Calculated properties

gaseous MoCl(NCMe)2⁻, singlet, anion of: bis(acetonitrile)chloromolybdenum | ωB97X-D3(BJ) | vibrational zero-point energy: 2.588 eV
a-ZnSnO3, reaction Zn-O + H2 → Zn-H + H-O of one molecule with one Zn-O bond, for cleavage of one typical Zn–O bond of length 2.06 Å, Zn center bound to 5 O, departing O bound to 2 Sn and 2 Zn, angles at O of 104°, 109° and 110° to the bond | transition-state theory on r2SCAN+rVV10 (remark: not checked against measurements; a learned potential made the glass; the search is unsure in glasses with a metal; reducing the cations instead may be far more favourable; the attacked bond doesn't fully break; a higher saddle may lie on the way; no tunnelling or back reaction) | log10 of the first-order rate constant in s⁻¹ at 400 °C for a molecule adjacent to the bond: 7.0 | common logarithm of the rate per bond in s⁻¹ at sorption equilibrium with 1 bar of gas at 400 °C: -5.7 | log10 of the first-order rate constant in s⁻¹ at 900 °C for a molecule adjacent to the bond: 9.3 | common logarithm of the rate per bond in s⁻¹ at sorption equilibrium with 1 bar of gas at 900 °C: -0.5
single bismuth adatom on the bare NiSi(010) surface indexed in the Pnma setting with b as the smallest lattice parameter | r2SCAN+rVV10 (remark: this method missed its lab check on metal adatoms; the thin slab distorts; the surface is metastable, as it has a lower form) | E_b of the adatom relative to the free atom (negative = bound): -3.467 eV
interstitial O near the interface of Al2O3 on Al0.25Ga0.75N(0001), 3.8 Å into the amorphous Al2O3 from interface 1, the Ga face, (0001), of Al0.25Ga0.75N against Al2O3, bonded to 2 Al + 1 O at charge 0, bonded to 3 Al at charge -2 | HISS (remark: one site in one model; the same calculation in HSE06 missed its lab check) | thermodynamic charge-state transition energy (0/-2) from the valence band top of Al0.25Ga0.75N: 1.94 eV
bare Cu(100), band of the Mo-Cl stretch of Cl bonded to Mo (one mode per cell) at the reacting site after the step MoO2Cl2 → MoO2Cl* + Cl*, 1.0 nm² cell | DFT-PBEsol (remark: not checked against measurements; the product may have lower forms) | integrated IR absorption intensity per cell, polarised along the surface normal: 34 km/mol
Si(100)-(2×1), with one Br on each dimer atom, one impact of a neutral 25 eV Cl atom, incident along the normal, aimed at a point 0.1 Å from the highest Si atom, on a line that passes 0.77 Å from Br 2.1 Å above the top and 0.10 Å from Si at the top, slab at 0 K, depths below the host's highest atom, negative above it | r2SCAN molecular dynamics (remark: one trajectory, not a mean) | ΔE_pot(t = 31.7 fs): 2.88 eV | ΔE_pot(t = 40.2 fs): 1.87 eV | ΔE_pot(t = 66.3 fs): 3.10 eV | ΔE_pot(t = 96 fs): 8.25 eV | ΔE_pot(t = 110.3 fs): 10.25 eV | ΔE_pot(t = 139.1 fs): 10.78 eV
aqueous cleavage of the Si-O bond of Si(OH)2-O in the ring Si(OH)2O(SiH2O)3 (a cluster model of SiO2) by OH⁻ with N(CH3)4⁺, 3 additional explicit water molecules, 1 M preassociated etchant, associative pathway | ωB97M-V/C-PCM//B3LYP-D4 (remark: this method missed its lab check) | Gibbs free energy of activation ΔG‡ at 25 °C for the greatest climb from the reactants or any previously reached minimum: 49.0 kJ mol⁻¹ | common logarithm of the transition-state theory (TST) rate per bond per second with 1 molar pre-associated etchant at 25 °C: 4.2
4H-carborundum, defect pair of a vanadium atom occupying a Si lattice site and the C self-interstitial, 4H polytype, charge +3, Cs symmetry, local vibrational mode: the 4th highest of 4, mostly of atoms other than the defect's C, in a phonon gap | DFT (r2SCAN) | fractional contribution to the mode kinetic energy from one C neighbor 1.41 Å from the defect's C: 0.49 | fraction of the mode's kinetic energy on a nearby Si atom: 0.07 | KE(defect C)/KE(mode): 0.02
amorphous phase of In-Ga-Zn-O with 3:2:1 cation stoichiometry, O atom (bonded to 3 Ga; 2.40 Å from the defect) at an O vacancy with one H 2.3 Å away (charge -1; as H on metal; the missing O was bonded to 2 In and 2 Ga; the metals nearest to the vacant site are In at 1.8 Å, Ga at 2.2 Å, In at 2.4 Å, Ga at 2.4 Å and In at 2.8 Å) | LAK on r2SCAN geometries (remark: such values missed their lab check; a learned potential made the glass; metals trap two of the electrons, and in HSE06 such forms are almost never as stable as charge +1) | ¹⁷O QCC (C_Q): 5.20 MHz
BN in F-43m, C on B's site, net spin 0 μB at charge +1 and 1 μB at charge 0 | HISS (remark: one charge is never the lowest (negative U)) | offset ΔQ of the potential energy curve minima for charge states +1 and 0: 1.71 amu^½ Å | maximum atomic displacement between charge states +1 and 0: 0.31 angstrom
SiMe3Cl adsorbed on fluorinated bixbyite In2O3(111), with 10.1 F per nm², molecular adsorption, coverage 0.56 nm⁻² | r2SCAN+rVV10 (remark: one of several forms of this termination; at best metastable, as a reacted form is lower in r2SCAN+rVV10) | adsorbate charge state from Bader charge analysis (net charge, electron gain negative): 0.12 e | vacuum energy level shift on adsorption: -0.74 eV
bixbyite yttrium sesquioxide, Al-N pair (Al_{Y}–N_{O}), charge +2, spin 1/2, on the Y site with 6 O at a mean 2.28 Å, about C1 symmetry, nucleus: N with 1 O at 1.39 Å, 1 Al at 1.92 Å and 1 Y at 2.39 Å, part of the defect and with the most spin | PBEsol on HSE06 geometries | isotropic ¹⁴N hfcc: 19.5 MHz | ¹⁴N anisotropic hyperfine constant b (A∥ = a + 2b): 35.2 MHz | ¹⁴N NQCC: -6.13 MHz | Voronoi atomic spin population ρ: 0.703 electrons
free-standing (111) slab of polar orthorhombic (Pca21) HfO2 with 5 cation layers, polar axis along c, each face with 4 extra O in peroxide form per 45 Å² surface cell | PBEsol on r2SCAN+rVV10 geometries (remark: not checked against measurements; the relaxation didn't fully converge; unsure, as the film's gap is nearly or fully closed in r2SCAN+rVV10; without spin, though a triplet is lower in r2SCAN+rVV10) | E_vac at the face with positive polarisation charge referenced to E_vac at the face with negative polarisation charge: 0.48 eV
NH2/NH-terminated β-Si3N4(0001) (6.0 NH2 nm⁻², 6.0 NH nm⁻²), band of the bend of NH bonded to two Si (the higher in wavenumber of 2 such; 3 modes per cell) at the reacting site before the step N-H* + HfI4 → N-HfI3* + HI, slab model with a cell area of 1.5 nm² | r2SCAN+rVV10 (remark: not checked against measurements) | integrated IR absorption intensity per cell, polarised along the surface normal: 43 km/mol
single Mn adatom on clean InP(110), unreacted with the surface | DFT-PBEsol (remark: the same calculation in r2SCAN+rVV10 missed its lab check; the intact adatom is only metastable) | energy gain on adsorption of an isolated atom, E(slab) + E(free atom) − E(adatom/slab): 2.79 eV
V2N (divanadium nitride) in No. 162, Rh diffusing interstitially | DFT (r2SCAN) (remark: not checked against measurements) | migration barrier within the (001) plane: 2.08 eV | activation energy for migration in three dimensions: 2.90 eV | highest saddle-point energy along the Rh diffusion path relative to bulk Rh: 6.48 eV
NbSi2 (niobium disilicide) in No. 180, V_Si–B complex, B adjacent to 7 Si and 5 Nb, including the cost of creating the vacancy, alpha-rhombohedral boron as B source, elemental reservoir for the removed Si | PBEsol on rescaled r2SCAN geometries (remark: not checked against measurements) | E_sol (no ZPE): 1.78 eV
H interstitial near the interface of pseudomorphic In0.5Ga0.5P with GaAs(001), 7.1 Å deep in GaAs (interface 1), coordination 1 As + 1 Ga in charge state +1, 1 Ga in charge state -1 | hybrid DFT (HSE06) (remark: one site in one model; a metastable level; this method missed its lab check) | vertical transition level relative to the valence band maximum of GaAs, q = +1 → 0: 1.48 eV | reorganization energy in the final charge state, q = +1 → 0: 0.24 eV | vertical transition level relative to the valence band maximum of GaAs, q = 0 → +1: 0.87 eV | reorganization energy in the final charge state, q = 0 → +1: 0.36 eV | total mass-weighted displacement, +1/0: 2.9 amu^½ Å
amorphous oxide of In and Ga in the atomic ratio 3:1, In atom (bonded to 6 O; 3.51 Å from the defect) at an O vacancy holding two H (charge 0; as two H on metals; the missing O was bonded to 2 In and 2 Ga; nearest metals Ga at 1.8 Å, In at 2.3 Å, Ga at 2.5 Å, In at 2.6 Å and Ga at 3.5 Å) | DFT (r2SCAN) (remark: such values missed their lab check, which had only other elements; a learned potential made the glass) | ¹¹⁵In NQCC (C_Q): -82 MHz | η (EFG): 0.89
amorphous oxide of Ga and Zn in the atomic ratio 1:2, Zn atom (bonded to 5 O; 4.00 Å from the defect) at an O vacancy (charge 0; the missing O was bonded to 1 Ga and 2 Zn; nearest metals Zn at 1.3 Å, Ga at 1.6 Å, Zn at 2.2 Å, Zn at 3.4 Å and Ga at 3.4 Å) | HSE06 on r2SCAN geometries (remark: such values missed their lab check; a learned potential made the glass) | nuclear quadrupole coupling constant C_Q of ⁶⁷Zn: -20.3 MHz
OH-terminated α-cristobalite SiO2(101) with 4.9 single Si-OH groups per nm², band of the O-H stretch of hydrogen-bonded OH bonded to Si (one mode per cell) at the reacting site after the step O-HfCl3* + MeOH → O-HfCl2(OMe)* + HCl (earlier: HfCl4 binds at O-H and loses Cl as HCl), slab model with a cell area of 1.6 nm² | rev-vdW-DF2 (remark: the product may have lower forms) | average interatomic distance in the bonds that stretch: 0.992 angstrom
zinc-blende GaAs in F-43m, B on Ga's site next to Ga on As's site, charge +1, spin 1/2, about Cs symmetry, nucleus: Ga with 4 As at 2.45 to 2.48 Å, 6.08 Å from the atom with the most spin, mean of 2 alike | hybrid DFT (HSE06) (remark: probably depends on the cell's size; the isotropic part lacks core polarization) | gallium-69 hyperfine parameter along the principal axis of weakest coupling: 13.0 MHz | ⁶⁹Ga A-tensor eigenvalue of intermediate magnitude: 13.5 MHz | ⁶⁹Ga principal hyperfine coupling constant (largest in magnitude): 27.7 MHz
amorphous Ta3N5, reaction Ta-N + CH3OH → Ta-OCH3 + H-N of one molecule with one Ta-N bond, at one 2.11 Å bond picked for a low transition state, with the attacked Ta bonded to 6 N, and the leaving N to 4 Ta at angles of 95°, 119° and 148° to the bond | r2SCAN+rVV10 (remark: not checked against measurements; a learned potential made the glass; other bonds change too; the search is unsure in glasses with a metal) | relative energy ΔE of the reactant complex (free gas + empty glass = 0): 0.54 eV
surface formed by adsorbing HBr on bare rutile SnO2(110) at an areal density of 3.1 nm⁻², removal of one surface atom as H2O(g), in-plane supercell area: 1.29 nm2 | r2SCAN+rVV10 (remark: not checked against measurements; an upper bound; sensitive to the slab's thickness) | energy of removal at the most favourable site found, using surface ligands where any are needed: 2.39 eV
reaction HBr* → Br* + H* on Si/Ti-terminated C54-TiSi2(131) (axes a < b < c) | harmonic transition-state theory on optB88-vdW//rev-vdW-DF2 (remark: the same calculation in rev-vdW-DF2 missed its lab check on barriers; probably too high; no saddle, as the path falls straight to the products) | log10 of the reverse rate constant in s⁻¹ at 300 °C, per site at unit coverages: -1.2 | log10 of the reactive sticking coefficient at 300 °C: 0.0
adsorbed PtF4 on Pt(111) | r2SCAN+rVV10//rev-vdW-DF2 (remark: the same calculation in rev-vdW-DF2 missed its lab check) | adsorption energy (negative values indicate binding): -3.36 eV | formation energy referenced to solid Pt and gas-phase HF and H2: 2.56 eV
gaseous IrCl(NH2), name: amidochloroiridium | G0W0@ωB97X-D3(BJ)//ωB97X-D3(BJ) (remark: not checked against measurements; a ground state's spin is unsure) | binding energy of occupied level 13, counted from the highest, with levels of like energy grouped: 16.2 eV | binding energy of occupied level 14, counted from the highest, with levels of like energy grouped: 17.7 eV | binding energy of occupied level 15, counted from the highest, with levels of like energy grouped: 24.3 eV | binding energy of occupied level 16, counted from the highest, with levels of like energy grouped: 27.5 eV
vacancy-compensated Nd-doped ZrO2 in the antipolar Pbca structure, 6.25% Nd on cation sites, 1.56% V_O on O sites, epitaxially strained to the (111) plane of the polar phase at -2% biaxial strain, in its own lowest-energy orientation, single Zr30Nd2O63 SQS | r2SCAN+rVV10 | volume/cation: 33.45 Å^3 | mean in-plane stress (tensile positive): -7.7 GPa
Ni2Si (dinickel silicide) in No. 62, Mn solute, Δμ_i ≤ 0 and vacancy E_f ≥ 0 as the only bounds on the rich limits, no limits from other compounds | optB86b-vdW on r2SCAN geometries (remark: the same calculation in r2SCAN missed its lab check) | equilibrium activation energy for diffusion by the Ni vacancy mechanism, relative to its most stable site (Ni-rich limit): 3.23 eV | Q (V_Ni mechanism, equilibrium, Si-rich, from the most stable site): 1.57 eV
amorphous In-Ga oxide (In:Ga = 1:2), O atom (of a hydroxyl; neighbours Ga at 1.96 Å (which has 5 O), In at 2.18 Å (6 O), In at 2.60 Å (4 O); H at 0.979 Å; 0.98 Å from the defect) at interstitial H (charge -1; as a hydroxyl; nearest metals Ga at 2.5 Å, In at 2.7 Å, Ga at 3.1 Å, In at 3.2 Å and Ga at 3.2 Å) | LAK on r2SCAN geometries (remark: such values missed their lab check; a learned potential made the glass; the structure isn't a minimum in HSE06; metals trap two of the electrons, and in HSE06 such forms are almost never as stable as charge +1; includes a lasting rearrangement of the glass) | ¹⁷O QCC (C_Q): -6.29 MHz | η (EFG): 0.77
the gas-phase ligand exchange GaH(C2H5)2 + SiH4 → GaH2(C2H5) + SiH3CH2CH3 | r2SCAN-D4//ωB97X-D3(BJ) (remark: not checked against measurements) | activation enthalpy ΔH‡ at 298 K for the singlet pathway from isolated reactants: 92.8 kJ mol⁻¹
thermal ALD of W on W(110) from WH2Cp2, then O3, then H2, doses: 10 Pa for 2 s then 100 Pa for 10 s then 100 Pa for 10 s, with 5 s purges | a mean-field microkinetic model on rev-vdW-DF2 (worse than guessing on published processes) (remark: this model missed its lab check; the precursor already loosens a ligand as it lands; the model has no sink for the precursor's carbon, so any that stays limits growth; saturation is unsure, as dense layers rebuild the surface; rests on which adsorbates are assumed to crowd each other; the precursor may go on decomposing, so the real window may end far lower; the film may be impure) | bottom of the ALD process temperature window, scan of 50–400 °C: 300 °C